r2SCAN molecular dynamics predicts that the recoil ejection of Br from the surface of initially bare amorphous InGaZnO4, then with 0.9 HBr per nm² added (4.507 eV Br recoil perpendicular to and away from the surface, outermost site, 2 Br–Zn surface bonds, cell area 1.16 nm², 0 K, one run) (remark: the fragment may still share charge with the slab where its flight was stopped; a learned potential made the glass) has a bromine height increase Δh at 16.3 fs of 0.52 Å, a bromine height increase Δh at 34.3 fs of 1.04 Å, a bromine height increase Δh at 53.8 fs of 1.52 Å, a bromine height increase Δh at 77.8 fs of 2.01 Å and a bromine height increase Δh at 107.8 fs of 2.52 Å.